Simulation summary

[DFT-PBE] scandium niobium germanide (ScNbGe2) (Pmn21): lattice constant a = 3.802 Å, lattice constant b = 7.067 Å, lattice constant c = 5.292 Å, density = 6.613 g/cm³, mean distance to the nearest neighbour = 2.641 Å, shortest distance from Sc to its first shell of neighbours = 2.691 Å